Computed values

AlGeSe$_3$ (P$\bar{3}$1m, trigonal) was studied in DD-r²SCANH with spin-orbit coupling, where its theoretical E$_g$ equals 2.35 eV.

Within DD-r²SCANH with spin-orbit coupling, La$_2$W$_2$O$_9$ (P$\bar{1}$, triclinic) is found to have a theoretical E$_g$ of 5.27 eV.